GGA-PBEsol predicts that a (0001)-oriented surface of quartz (SiO2) (P3_221) (9.1 Å film) has a mean distance to the nearest neighbour of 1.603 Å, a distance between the film's outermost nuclei of 8.180 Å and a shortest distance between two atoms of 1.529 Å.

GGA-PBEsol gives a (11-20)-oriented surface of CdHgBe2S4 (P3m1) (7.5 Å film) a mean distance to the nearest neighbour of 2.200 Å, a distance between the film's outermost nuclei of 6.618 Å and a shortest distance between two atoms of 2.000 Å.

GGA-PBEsol predicts that a (0001) film of HfSn2 (about 13 Å thick, with Pb for the outermost Sn) has a mean distance to the nearest neighbour of 2.943 Å, a height between the outermost atoms of 10.70 Å and a distance from a replaced site to the nearest atom of the rest of the film of 3.159 Å.

GGA-PBEsol gives the (100) surface of IrPdGe (P4/nmm) (9.6 Å film) a mean distance to the nearest neighbour of 2.442 Å, a distance between the film's outermost nuclei of 7.906 Å and a shortest distance between two atoms of 2.374 Å.

GGA-PBE gives the (11-20) surface of AuSbTe2 (R3m) (8.3 Å film) a mean distance to the nearest neighbour of 2.743 Å, a distance between the film's outermost nuclei of 8.492 Å and a shortest distance between two atoms of 2.614 Å.

GGA-PBE predicts that a (11-20)-oriented surface of PtCu2 (P-3m1) (4.0 Å film) has a mean distance to the nearest neighbour of 2.529 Å, a distance between the film's outermost nuclei of 2.657 Å and a shortest distance between two atoms of 2.455 Å.

r2SCAN meta-GGA predicts that the (100) surface of K2PbPCl (Cmmm) (13.1 Å film) has a mean distance to the nearest neighbour of 2.996 Å, a distance between the film's outermost nuclei of 11.94 Å and a shortest distance between two atoms of 2.592 Å.

PBE+D3(BJ) gives Ga2SeS (P-6m2) a mean distance to the nearest neighbour of 2.417 Å, a lattice constant a of 3.695 Å and a mean distance from Ga to its 4 nearest neighbours of 2.428 Å.

GGA-PBEsol predicts that a (0001)-oriented surface of hcp Cu (6.2 Å film) has a mean distance to the nearest neighbour of 2.505 Å, a distance between the film's outermost nuclei of 4.075 Å and a shortest distance between two atoms of 2.505 Å.

rev-vdW-DF2 predicts that a two-dimensional crystal of orthorhombic SnSe (Pnma) (3 layers) has a mean distance to the nearest neighbour of 2.759 Å, a height between the outermost atoms of 14.57 Å and a mean spacing of the layers of 5.814 Å.

GGA-PBEsol gives a (11-20)-oriented surface of WC-type MoN (8.5 Å film) a mean distance to the nearest neighbour of 2.105 Å, a distance between the film's outermost nuclei of 6.991 Å and a shortest distance between two atoms of 2.063 Å.

GGA-PBEsol gives a (010)-oriented surface of cerussite (PbCO3) (10.3 Å film) a mean distance to the nearest neighbour of 1.527 Å, a distance between the film's outermost nuclei of 9.797 Å and a shortest distance between two atoms of 1.249 Å.

GGA-PBE predicts that a (110)-oriented surface of PtAl (P4/mmm) (9.1 Å film) has a mean distance to the nearest neighbour of 2.615 Å, a distance between the film's outermost nuclei of 6.810 Å and a shortest distance between two atoms of 2.556 Å.

GGA-PBEsol gives a two-dimensional crystal of In5GaTe2Se4 a mean distance to the nearest neighbour of 2.637 Å, a height between the outermost atoms of 5.761 Å, a lattice constant a of 4.051 Å, a lattice constant b of 21.01 Å, a mean distance from Se to its 3 nearest neighbours of 2.627 Å and a mean distance from Te to its 3 nearest neighbours of 2.786 Å.

GGA-PBEsol gives a (010)-oriented surface of Hf4CN (Cmmm) (7.5 Å film) a mean distance to the nearest neighbour of 2.209 Å, a distance between the film's outermost nuclei of 6.599 Å and a shortest distance between two atoms of 2.176 Å.

GGA-PBE gives a (11-20)-oriented surface of CoAuSi4 (R-3m) (3.9 Å film) a mean distance to the nearest neighbour of 2.290 Å, a distance between the film's outermost nuclei of 2.058 Å and a shortest distance between two atoms of 2.210 Å.